Calculated properties

1. zinc-blende GeSi, carbon interstitial defect (C_i): DD-RSH-CAM (remark: a lower state may be missing; this method missed its lab check) transition level above valence band (+1/0) 0.30 eV, transition level below conduction band (+1/0) 0.71 eV, transition level above valence band (0/-1) 0.86 eV, transition level below conduction band (0/-1) 0.15 eV
2. substitutional Y on the W site next to S vacancy in freestanding 2H-WS2 monolayer: dielectric-dependent range-separated hybrid r²SCAN (remark: such values missed their lab check) transition level above valence band (-1/-2) 2.40 eV, transition level below conduction band (-1/-2) 0.52 eV, transition level relative to the vacuum level (-1/-2) -4.03 eV
3. isolated Hf adatom on an unsupported 1T-SnS2 monolayer: hybrid DFT (HSE06) (remark: depends on the cell's size; the same atoms are lower as another defect; such values missed their lab check) transition level above valence band (+1/0) 1.93 eV, transition level below conduction band (+1/0) 0.59 eV, transition level relative to the vacuum level (+1/0) -5.51 eV
4. zinc-blende gallium monoarsenide, lead dopant on a gallium site (Pb_Ga): r²SCAN with HSE06 band edges (remark: spin-orbit coupling matters here, and is left out; this method missed its lab check) transition level above valence band (+1/0) 1.20 eV, transition level below conduction band (+1/0) 0.15 eV; vs measured: GaAs (F-43m): defect level below the conduction band = 5.752 meV (for Pb, donor, Ga site), defect level below the conduction band = 0.00577 eV (for Pb, donor)
5. alpha-Al2O3 [R-3c], Se on O's site, net spin 1 μB at charge +3 and 0 μB at charge +2, in a metastable form at charge +3: HISS (remark: one charge is never the lowest (negative U); this method missed its lab check) transition level above valence band (+3/+2) 1.65 eV, transition level below conduction band (+3/+2) 7.79 eV
6. InGaZnO4 [P2/m], N on O's site next to a vacancy of O, with its cations ordered, on the O site with 2 Ga + 2 Zn neighbours at a mean 2.03 Å and the O site with 3 In + 1 Zn neighbours at a mean 2.12 Å, net spin 1 μB at charge +2 and 0 μB at charge +1, in a metastable form at charge +1: DFT (r2SCAN) (remark: the pair isn't bound at some charges; this method missed its lab check) transition level above valence band (+2/+1) 0.61 eV, transition level below conduction band (+2/+1) 1.19 eV
7. rutile tin(IV) oxide [P4_2/mnm, tetragonal], oxygen vacancy defect (Vac_O), lowest-energy structure taken separately for each charge: DD-r²SCAN (remark: not checked against measurements) transition level above valence band (+2/+1) 2.99 eV, pressure coefficient of the transition level's height above the valence band (+2/+1) -2 meV/GPa, pressure coefficient of the transition level's depth below the conduction band (+2/+1) 56 meV/GPa
8. bixbyite diindium trioxide [Ia-3, cubic], defect pair of a nitrogen dopant on an oxygen site and a fluorine dopant on an oxygen site (N_O–F_O), lowest-energy structure taken separately for each charge: hybrid DFT (HSE06) (remark: the pair may not be bound; its two charges lie on unlike sites or axes; not checked against measurements) transition level above valence band (+2/+1) 1.32 eV, pressure coefficient of the transition level's height above the valence band (+2/+1) -4 meV/GPa, pressure coefficient of the transition level's depth below the conduction band (+2/+1) 41 meV/GPa
9. wurtzite GaN [P63mc], Si on N's site, net spin 0 μB at charge +3 and 1 μB at charge +2: DFT (r2SCAN) (remark: it has rearranged away from the named sites; one charge is never the lowest (negative U); the same atoms are lower as another defect; this method missed its lab check) transition level above valence band (+3/+2) 0.84 eV, transition level below conduction band (+3/+2) 1.53 eV
10. diamond-cubic Ge [Fd-3m], I on Ge's site: r²SCAN with HSE06 band edges (remark: an unsure finite-size correction; a charge may not be stable; spin-orbit coupling matters here, and is left out; this method missed its lab check) transition level above valence band (+2/+1) 0.24 eV, transition level below conduction band (+2/+1) 0.52 eV
11. m-zirconium(IV) oxide, copper dopant on a zirconium site (Cu_Zr), lowest-energy structure taken separately for each charge: DFT (r2SCAN) (remark: not checked against measurements) transition level above valence band (-2/-3) 3.31 eV, pressure coefficient of the transition level's height above the valence band (-2/-3) 44 meV/GPa, pressure coefficient of the transition level's depth below the conduction band (-2/-3) -44 meV/GPa
12. boron nitride [F-43m, cubic], tantalum interstitial defect (Ta_i): G0W0 from r²SCAN + r²SCAN relaxation energies (remark: a lower state may be missing; spin-orbit coupling matters here, and is left out; less sure for a partly filled d or f shell; an unsure finite-size correction; a charge may not be stable; the host's gap may be too narrow; the guest may have taken a host atom's site; not converged with the cell's size; not checked against measurements) transition level above valence band (+5/+4) 1.02 eV, transition level above valence band (+4/+3) 1.16 eV
13. o-hafnium(IV) oxide [Pca2_1, orthorhombic], cerium dopant on a hafnium site (Ce_Hf): DD-RSH-CAM (remark: less sure for a partly filled d or f shell; the carriers may be the host's own; a charge may not be stable; not checked against measurements) transition level above valence band (-1/-2) 6.64 eV, transition level below conduction band (-1/-2) 0.47 eV
14. monoclinic gallium sesquioxide, gold interstitial defect (Au_i): G0W0 from r²SCAN + r²SCAN relaxation energies (remark: a lower state may be missing; spin-orbit coupling matters here, and is left out; less sure for a partly filled d or f shell; an unsure finite-size correction; the host's gap may be too narrow; not converged with the cell's size; not checked against measurements) transition level above valence band (+3/+1) 1.16 eV
15. wurtzite beryllium monoxide [P6_3mc, hexagonal], silicon dopant on an oxygen site (Si_O): r²SCAN with HSE06 band edges (remark: not converged with the cell's size; an unsure finite-size correction; the host's gap may be too narrow) transition level above valence band (+6/+4) 1.92 eV, transition level below conduction band (+6/+4) 7.64 eV
16. 4H-SiC [P63mc], Be on Si's site, on the hexagonal site of Si, net spin 2 μB at charge 0 and 1 μB at charge -1: DD-r²SCAN (remark: the spin is unsure) transition level above valence band (0/-1) 0.49 eV, transition level below conduction band (0/-1) 3.01 eV; vs measured: SiC (6H, P63mc): defect level above the valence band = 0.6 eV (for Be, acceptor); SiC (phase not stated): defect level above the valence band = 0.6 eV (for Be, acceptor, simplified-model analysis, Hall measurements)
17. Bi adatom on free-standing monolayer InSe: hybrid DFT (HSE06) (remark: the carrier is lower when delocalised; the same atoms are lower as another defect; such values missed their lab check) transition level above valence band (0/-1) 2.72 eV, transition level below conduction band (0/-1) -0.45 eV, transition level relative to the vacuum level (0/-1) -3.72 eV
18. alpha-Si3N4 [P31c], Ag on Si's site, on the 6c site with 4 N neighbours at a mean 1.74 Å: G0W0 from r²SCAN + r²SCAN relaxation energies (remark: less sure for a partly filled d or f shell; the host's gap may be too narrow; not converged with the cell's size; not checked against measurements) transition level above valence band (0/-1) 1.84 eV, transition level above valence band (-1/-2) 2.52 eV
19. B-Nb2O5 [C2/c], P on Nb's site: DD-RSH-CAM transition level above valence band (+2/0) 2.28 eV, transition level below conduction band (+2/0) 2.69 eV, transition level above valence band (0/-2) 4.51 eV, transition level below conduction band (0/-2) 0.46 eV
20. cubic scandium sesquioxide, aluminum interstitial defect (Al_i): hybrid DFT (HSE06) (remark: a lower state may be missing; the host's gap may be too narrow; this method missed its lab check) transition level above valence band (+3/+1) 4.69 eV, transition level below conduction band (+3/+1) 1.03 eV, transition level above valence band (+1/0) 4.71 eV, transition level below conduction band (+1/0) 1.01 eV
21. diamond cubic elemental silicon, defect pair of a chlorine interstitial defect and a substitutional antimony atom (Cl_i–Sb_Si), μ_tot(q = +2) = 0 μB, μ_tot(q = +1) = 1 μB: DD-r²SCAN (remark: one charge is never the lowest (negative U); the pair isn't bound at some charges) transition level above valence band (+2/+1) 0.64 eV, transition level below conduction band (+2/+1) 0.51 eV
22. Al7N8Sc [Cm, monoclinic], boron dopant on an aluminum site (B_Al), ordered alloy, Wyckoff position 4b, coordinated by 4 N at an average distance of 1.89 Å: hybrid DFT (HSE06) (remark: a charge may not be stable; the host's gap may be too narrow) transition level above valence band (0/-1) 5.34 eV, transition level below conduction band (0/-1) 0.03 eV
23. P on Se's site in free-standing monolayer 1T-ZrSe2: dielectric-dependent range-separated hybrid r²SCAN (remark: depends on the cell's size; a charge is only barely stable; such values missed their lab check) transition level above valence band (+2/+1) 0.06 eV, transition level below conduction band (+2/+1) 1.76 eV, transition level relative to the vacuum level (+2/+1) -6.43 eV
24. Te-substitutional C in freestanding ML GaTe: hybrid DFT (HSE06) (remark: such values missed their lab check) transition level above valence band (0/-1) 1.08 eV, transition level below conduction band (0/-1) 1.09 eV, transition level relative to the vacuum level (0/-1) -4.65 eV, transition level above valence band (-1/-2) 2.67 eV, transition level below conduction band (-1/-2) -0.49 eV, transition level relative to the vacuum level (-1/-2) -3.06 eV